Computed values

PBEsol+DMFT predicts that the Al_Fe defect in YFe2Ge2 (I4/mmm) (1 in 10) has a largest lasting moment of a d shell in the paramagnet of 0.860 μB and a largest instantaneous moment of a d shell of 1.911 μB. PBEsol+DMFT predicts that the CoPt2Cu (100) surface (I4/mmm) (3.8 Å film) has a largest lasting moment of a d shell in the paramagnet of 1.875 μB and a largest instantaneous moment of a d shell of 2.034 μB.